Computed values

At the DFT-r2SCAN level, the Ga_{Zr}-Si_{Zr} associate in m-ZrO2 (q = -1) shows a Bader charge of one Zr atom 4.0 Å from the defect center of 2.66 e, a Bader charge of one O atom 4.4 Å from the defect center of -1.30 e, a Bader charge of one Zr atom 4.6 Å from the defect center of 2.65 e, a Bader charge of one Zr atom 5.0 Å from the defect center of 2.67 e, a Bader charge of one Zr atom 5.3 Å from the defect center of 2.66 e and a Bader charge of one O atom 6.0 Å from the defect center of -1.30 e.